HSE06 gives diffusion of the O vacancy along the Σ5 (210)[001] symmetric tilt grain boundary in rock-salt MgO (charge state 0) (remark: not checked against measurements; not relaxed in its magnetic state) a defect segregation energy with respect to bulk MgO (negative = bound) of -0.56 eV.